First-principles data

When an In2Mg3Zn(110) slab (P4/mmm, #123) (6.7-Å-thick slab) is calculated with r²SCAN, the mean density of states in a window of roughly ±0.2 eV centred on EF is 0.361 states/eV per atom.
When a C3Nb2Y2(001) slab (C2/m, #12) (10.9-Å-thick slab) is calculated with r²SCAN, the mean density of states in a window of roughly ±0.2 eV centred on EF is 0.411 states/eV per atom.
When a CuGa2Hf2(100) slab (P4/mbm, #127) (12.7-Å-thick slab) is calculated with r²SCAN, the mean density of states in a window of roughly ±0.2 eV centred on EF is 0.422 states/eV per atom.
When a Co2Hf3Rh(100) slab (Cmmm, #65) (6.7-Å-thick slab) is calculated with optPBE-vdW, the mean density of states in a window of roughly ±0.2 eV centred on EF is 0.676 states/eV per atom.
We ran HSE on the (100) surface of YScAg4 (Cmmm) (7.6 Å film) and found that its mean density of states in a window of roughly ±0.2 eV centred on EF is 0.606 states/eV per atom.
We ran r²SCAN on the (11-20) surface of La6Co2Pd (P-31m) (13.9 Å film) and found that its mean density of states in a window of roughly ±0.2 eV centred on EF is 1.028 states/eV per atom.
We ran GGA-PBEsol on an AsBa2GaPt6(11-20) slab (R-3m, #166) (6.7-Å-thick slab) (remark: doubtful: the average over energy may be far from the value at the Fermi level itself, and can even change the other way) and found that its mean density of states in a window of roughly ±0.2 eV centred on EF is 0.556 states/eV per atom.
When the (100) surface of ScAlGe (C2/m) (4.1 Å film) is calculated with r²SCAN, the mean density of states in a window of roughly ±0.2 eV centred on EF is 0.454 states/eV per atom.
When a ZrSi2-type hafnium digermanide(110) slab (7.3-Å-thick slab) is calculated with r²SCAN, the mean density of states in a window of roughly ±0.2 eV centred on EF is 0.435 states/eV per atom.
We ran vdW-DF-cx on BaIrRhSn2 (P4/nmm, #129) and found that its mean density of states in a window of roughly ±0.2 eV centred on EF is 0.751 states/eV per atom.
We ran HSE on the (0001) surface of Co (P6/mmm) (6.4 Å film) (remark: doubtful: the run may have ended in a false, metastable or unconverged electronic or spin state) and found that its mean density of states in a window of roughly ±0.2 eV centred on EF is 0.337 states/eV per atom, its spin polarization around the Fermi energy is -3.85 % and its largest single-site spin moment (m_max) is 2.222 Bohr magnetons.
We ran r²SCAN on a Ni3Pt4W2(100) slab (C2/m, #12) (8.1-Å-thick slab) and found that its mean density of states in a window of roughly ±0.2 eV centred on EF is 0.770 states/eV per atom.
We ran GGA-PBEsol on the (100) surface of CaZnGa3 (I4mm) (6.2 Å film) and found that its mean density of states in a window of roughly ±0.2 eV centred on EF is 0.419 states/eV per atom.
We ran r²SCAN on Ca2CuLa (P4mm, #99) and found that its mean density of states in a window of roughly ±0.2 eV centred on EF is 1.192 states/eV per atom and its ⟨vF⟩ is 2.356 10⁵ m/s.
When a Nb2Ti(001) slab (I4/mmm, #139) (9.6-Å-thick slab) is calculated with HSE, the mean density of states in a window of roughly ±0.2 eV centred on EF is 0.823 states/eV per atom.
When a Mo3Nb5(110) slab (P4/mmm, #123) (11.3-Å-thick slab) is calculated with r²SCAN, the mean density of states in a window of roughly ±0.2 eV centred on EF is 0.907 states/eV per atom.